| compound | symmetry | system | method | calculated HOMO-LUMO gap [eV] |
|---|---|---|---|---|
| In4Al3As7 | Imm2 | neutral Al-on-As antisite (next to 1 Al and 3 In), 28-atom cell | DFT-LDA | 0.000 |